[HISS] an O vacancy with added H near the interface of amorphous HfO2 on amorphous InGaZn4O7, 0.6 Å into the amorphous InGaZn4O7 from interface 1 (remark: one site in one model; shallow levels aren't counted; the passivant doesn't stay bonded at the defect; a nearby site is lower; a lower state of another sort isn't counted; includes a wider rearrangement of the stack; its depth differs with its charge): stable charge across the gap of amorphous InGaZn4O7 = 3 e
[HISS] O vacancy with added F near the amorphous Al2O3/amorphous InGaZn4O7 interface, a-Al2O3 side of interface 2, d = 0.4 Å (remark: one site in one model; shallow levels aren't counted): stable charge across the gap of amorphous InGaZn4O7 = 1 e